one hydrogen atom introduced into the amorphous Ta4N structure, one simulation box, energy maximum along the lowest-barrier percolating route, surrounded by Ta at 1.89, 1.90 and 1.92 Å | r²SCAN (remark: a learned potential made the glass) | ν_imag of H, frozen host, lowest of three modes: 615 cm⁻¹ | H local vibrational mode (LVM) frequency (middle of three, fixed host): 1196 cm⁻¹ | highest of the three local vibrational mode (LVM) frequencies of H in the frozen host: 1704 cm⁻¹